Calculated properties

orthorhombic SrAg2SiS4 (I222, no. 23) | r2SCAN | hydrogenic acceptor binding energy 52.4 meV | aB* of a hydrogen-like acceptor 11.5 Å | hydrogenic donor binding energy 33.4 meV | orbit radius of a donor electron in the hydrogenic model 17.8 Å | total (electronic + ionic) dielectric constant ε0 for screening of a point charge 12.2
CaGe7P10 (P1) | r2SCAN | hydrogenic acceptor binding energy 58.1 meV | aB* of a hydrogen-like acceptor 7.0 Å | hydrogenic donor binding energy 33.1 meV | orbit radius of a donor electron in the hydrogenic model 12.4 Å | total (electronic + ionic) dielectric constant ε0 for screening of a point charge 17.0
grumiplucite (Bi2HgS4) (C2/m, no. 12) | r²SCAN+rVV10 | hydrogenic acceptor binding energy 7.4 meV | aB* of a hydrogen-like acceptor 25.6 Å | hydrogenic donor binding energy 3.2 meV | orbit radius of a donor electron in the hydrogenic model 59.8 Å | total (electronic + ionic) dielectric constant ε0 for screening of a point charge 38.3